DFT results

Calculations on orthorhombic Ti2NbSnN [Cmcm] with DFT (r2SCAN) yield a Nb quadrupolar coupling magnitude of 105 MHz, a maximum niobium nuclear quadrupole resonance (NQR) frequency of 17.3 MHz, an electric field gradient (EFG) Vzz at tin nuclei of 19.8 ×10²¹ V/m², a Sn-site field-gradient asymmetry parameter of 0.34, an electric field gradient (EFG) Vzz at nitrogen nuclei of 0.84 ×10²¹ V/m² and a N-site field-gradient asymmetry parameter of 0.66.